According to r²SCAN+rVV10, the 197Au Mössbauer spectrum of RbAuSeS2 (C2/c) has a nuclear quadrupole splitting of Au of -5.81 mm/s, a principal EFG component V$_{zz}$ at the Au site of -54.7 ×10²¹ V/m² and an Au quadrupolar asymmetry parameter η$_{Q}$ of 0.05.

At the DFT-r2SCAN level, the 197Au Mössbauer parameters of Pd$_{3}$Pt$_{2}$Au$_{2}$ (P-1, triclinic) shows a nuclear quadrupole splitting of Au of -0.19 mm/s, a principal EFG component V$_{zz}$ at the Au site of -1.81 ×10²¹ V/m² and an Au quadrupolar asymmetry parameter η$_{Q}$ of 0.25.

At the DFT-r2SCAN level, the 197Au Mössbauer parameters of Cu$_{9}$Au$_{2}$Zn (P4/mmm, tetragonal) shows a nuclear quadrupole splitting of Au of -0.02 mm/s, a principal EFG component V$_{zz}$ at the Au site of -0.148 ×10²¹ V/m² and an Au quadrupolar asymmetry parameter η$_{Q}$ of 0.00.

At the DFT-r2SCAN level, the 193Ir Mössbauer parameters of NiAs-type IrSb shows a nuclear quadrupole splitting of Ir of -1.98 mm/s, a principal EFG component V$_{zz}$ at the Ir site of -12.9 ×10²¹ V/m² and an Ir quadrupolar asymmetry parameter η$_{Q}$ of 0.00.

According to r²SCAN+rVV10, the 197Au Mössbauer parameters of C$_{20}$H$_{22}$AuF$_{6}$N$_{2}$O$_{6}$Sb (P-1, triclinic) has a nuclear quadrupole splitting of Au of -6.65 mm/s, a principal EFG component V$_{zz}$ at the Au site of -62.2 ×10²¹ V/m² and an Au quadrupolar asymmetry parameter η$_{Q}$ of 0.20.

At the DFT-r2SCAN level, the 193Ir Mössbauer parameters of Rh$_{5}$Ir (Cmmm, orthorhombic) shows a nuclear quadrupole splitting of Ir of 0.10 mm/s, a principal EFG component V$_{zz}$ at the Ir site of 0.55 ×10²¹ V/m² and an Ir quadrupolar asymmetry parameter η$_{Q}$ of 0.90.

At the DFT-r2SCAN level, the 193Ir Mössbauer parameters of W$_{2}$NiIr (Pmm2, orthorhombic) shows a nuclear quadrupole splitting of Ir of -0.94 mm/s, a principal EFG component V$_{zz}$ at the Ir site of -6.09 ×10²¹ V/m² and an Ir quadrupolar asymmetry parameter η$_{Q}$ of 0.15.

At the DFT-r2SCAN level, the 193Ir Mössbauer parameters of Mg$_{6}$RhIr$_{2}$ (P-3m1, trigonal) shows a nuclear quadrupole splitting of Ir of -0.99 mm/s, a principal EFG component V$_{zz}$ at the Ir site of -6.45 ×10²¹ V/m² and an Ir quadrupolar asymmetry parameter η$_{Q}$ of 0.00.

At the DFT-r2SCAN level, the 193Ir Mössbauer spectrum of Cs2IrF6 (P-3m1) shows a nuclear quadrupole splitting of Ir of 6.81 mm/s, a principal EFG component V$_{zz}$ at the Ir site of 44.2 ×10²¹ V/m² and an Ir quadrupolar asymmetry parameter η$_{Q}$ of 0.00.

According to DFT-r2SCAN, the 197Au Mössbauer spectrum of Cu2Au2Sn (P4/mbm) has a nuclear quadrupole splitting of Au of 1.19 mm/s, a principal EFG component V$_{zz}$ at the Au site of 10.2 ×10²¹ V/m² and an Au quadrupolar asymmetry parameter η$_{Q}$ of 0.81.

According to DFT-r2SCAN, the 193Ir Mössbauer parameters of NdIrIn$_{2}$ (Cmcm, orthorhombic) has a nuclear quadrupole splitting of Ir of 2.27 mm/s, a principal EFG component V$_{zz}$ at the Ir site of 13.9 ×10²¹ V/m² and an Ir quadrupolar asymmetry parameter η$_{Q}$ of 0.61.

According to DFT-r2SCAN, the 197Au Mössbauer parameters of Ti$_{4}$AuAlN$_{2}$ (P-6m2, hexagonal) has a nuclear quadrupole splitting of Au of -3.82 mm/s, a principal EFG component V$_{zz}$ at the Au site of -36.0 ×10²¹ V/m² and an Au quadrupolar asymmetry parameter η$_{Q}$ of 0.00.

At the DFT-r2SCAN level, the 197Au Mössbauer parameters of PtAu (R-3m, rhombohedral) shows a nuclear quadrupole splitting of Au of 0.06 mm/s, a principal EFG component V$_{zz}$ at the Au site of 0.61 ×10²¹ V/m² and an Au quadrupolar asymmetry parameter η$_{Q}$ of 0.00.

At the DFT-r2SCAN level, the 197Au Mössbauer parameters of Mg$_{4}$Rh$_{2}$CuAu (R-3m, rhombohedral) shows a nuclear quadrupole splitting of Au of -0.04 mm/s.

According to DFT-r2SCAN, the 197Au Mössbauer parameters of Pd$_{6}$AuIn (C2/m, monoclinic) has a nuclear quadrupole splitting of Au of -0.09 mm/s, a principal EFG component V$_{zz}$ at the Au site of -0.86 ×10²¹ V/m² and an Au quadrupolar asymmetry parameter η$_{Q}$ of 0.03.

At the DFT-r2SCAN level, the 193Ir Mössbauer spectrum of VNiRhIr (Pmmm) shows a nuclear quadrupole splitting of Ir of 1.75 mm/s, a principal EFG component V$_{zz}$ at the Ir site of 11.0 ×10²¹ V/m² and an Ir quadrupolar asymmetry parameter η$_{Q}$ of 0.48.

According to DFT-r2SCAN, the 197Au Mössbauer parameters of Ba$_{2}$AuZn$_{3}$ (Fmmm, orthorhombic) has a nuclear quadrupole splitting of Au of 3.18 mm/s, a principal EFG component V$_{zz}$ at the Au site of 30.0 ×10²¹ V/m² and an Au quadrupolar asymmetry parameter η$_{Q}$ of 0.09.

At the DFT-r2SCAN level, the 197Au Mössbauer spectrum of Sr2AuIn8 (P4/mmm) shows a nuclear quadrupole splitting of Au of -0.11 mm/s.

According to DFT-r2SCAN, the 197Au Mössbauer parameters of ScPtCuAu (I-4m2, tetragonal) has a nuclear quadrupole splitting of Au of 1.21 mm/s, a principal EFG component V$_{zz}$ at the Au site of 11.4 ×10²¹ V/m² and an Au quadrupolar asymmetry parameter η$_{Q}$ of 0.00.

At the DFT-r2SCAN level, the 193Ir Mössbauer spectrum of Ag3IrF6 (P21/c) shows a nuclear quadrupole splitting of Ir of 0.48 mm/s, a principal EFG component V$_{zz}$ at the Ir site of 3.05 ×10²¹ V/m² and an Ir quadrupolar asymmetry parameter η$_{Q}$ of 0.30.

At the DFT-r2SCAN level, the 197Au Mössbauer parameters of Ca$_{4}$PdAu$_{2}$ (R-3m, rhombohedral) shows a nuclear quadrupole splitting of Au of -0.55 mm/s, a principal EFG component V$_{zz}$ at the Au site of -5.23 ×10²¹ V/m² and an Au quadrupolar asymmetry parameter η$_{Q}$ of 0.00.

According to DFT-r2SCAN, the 193Ir Mössbauer spectrum of SrIrPtAl2 (P4/nmm) has a nuclear quadrupole splitting of Ir of 4.67 mm/s, a principal EFG component V$_{zz}$ at the Ir site of 30.3 ×10²¹ V/m² and an Ir quadrupolar asymmetry parameter η$_{Q}$ of 0.00.

According to DFT-r2SCAN, the 197Au Mössbauer parameters of La$_{3}$Au$_{2}$ (I4/mmm, tetragonal) has a nuclear quadrupole splitting of Au of -0.54 mm/s, a principal EFG component V$_{zz}$ at the Au site of -5.09 ×10²¹ V/m² and an Au quadrupolar asymmetry parameter η$_{Q}$ of 0.00.

According to DFT-r2SCAN, the 197Au Mössbauer spectrum of AuIn (Cmcm) has a nuclear quadrupole splitting of Au of 1.57 mm/s, a principal EFG component V$_{zz}$ at the Au site of 14.8 ×10²¹ V/m² and an Au quadrupolar asymmetry parameter η$_{Q}$ of 0.06.

At the DFT-r2SCAN level, the 197Au Mössbauer parameters of Mg$_{3}$AuIn (C2/m, monoclinic) shows a nuclear quadrupole splitting of Au of 0.79 mm/s, a principal EFG component V$_{zz}$ at the Au site of 7.37 ×10²¹ V/m² and an Au quadrupolar asymmetry parameter η$_{Q}$ of 0.23.

At the DFT-r2SCAN level, the 197Au Mössbauer spectrum of CaMgAuGa (Cmc21) shows a nuclear quadrupole splitting of Au of 2.50 mm/s, a principal EFG component V$_{zz}$ at the Au site of 23.5 ×10²¹ V/m² and an Au quadrupolar asymmetry parameter η$_{Q}$ of 0.14.

According to DFT-r2SCAN, the 193Ir Mössbauer parameters of Sr$_{2}$Ir$_{2}$In (C2/c, monoclinic) has a nuclear quadrupole splitting of Ir of -1.91 mm/s, a principal EFG component V$_{zz}$ at the Ir site of -11.8 ×10²¹ V/m² and an Ir quadrupolar asymmetry parameter η$_{Q}$ of 0.55.

At the DFT-r2SCAN level, the 197Au Mössbauer spectrum of Hf3AuC (Cmcm) shows a nuclear quadrupole splitting of Au of 3.63 mm/s, a principal EFG component V$_{zz}$ at the Au site of 32.5 ×10²¹ V/m² and an Au quadrupolar asymmetry parameter η$_{Q}$ of 0.58.

At the DFT-r2SCAN level, the 193Ir Mössbauer parameters of Sr$_{4}$Ir$_{2}$Zn$_{3}$ (C2/m, monoclinic) shows a nuclear quadrupole splitting of Ir of 3.41 mm/s, a principal EFG component V$_{zz}$ at the Ir site of 21.1 ×10²¹ V/m² and an Ir quadrupolar asymmetry parameter η$_{Q}$ of 0.54.

At the DFT-r2SCAN level, the 193Ir Mössbauer parameters of Ir$_{3}$Te$_{2}$Se$_{6}$ (R-3, rhombohedral) shows a nuclear quadrupole splitting of Ir of -0.99 mm/s, a principal EFG component V$_{zz}$ at the Ir site of -5.84 ×10²¹ V/m² and an Ir quadrupolar asymmetry parameter η$_{Q}$ of 0.78.

At the DFT-r2SCAN level, the 193Ir Mössbauer parameters of Mg$_{2}$IrPt (P4/mmm, tetragonal) shows a nuclear quadrupole splitting of Ir of 0.77 mm/s, a principal EFG component V$_{zz}$ at the Ir site of 4.99 ×10²¹ V/m² and an Ir quadrupolar asymmetry parameter η$_{Q}$ of 0.00.

At the DFT-r2SCAN level, the 197Au Mössbauer parameters of SrAu$_{2}$In$_{4}$ (Cmmm, orthorhombic) shows a nuclear quadrupole splitting of Au of -2.14 mm/s, a principal EFG component V$_{zz}$ at the Au site of -20.2 ×10²¹ V/m² and an Au quadrupolar asymmetry parameter η$_{Q}$ of 0.04.